First-principles data

With rev-vdW-DF2, we obtain for the NH₂ + O → NH + OH reaction with all species adsorbed on Mo(321) (remark: this method missed its lab check) an activation barrier with respect to the separately adsorbed reactants of 1.07 eV.
Calculations on the reaction Ru(C6H6)(tmm)* + O* → Ru(CH2C(CH)CH2)(C6H6)* + OH* on Ru(0001) (tmm: trimethylenemethane) with optB88-vdW//rev-vdW-DF2 (remark: the same calculation in rev-vdW-DF2 missed its lab check) yield an activation barrier with respect to the separately adsorbed reactants of 1.49 eV.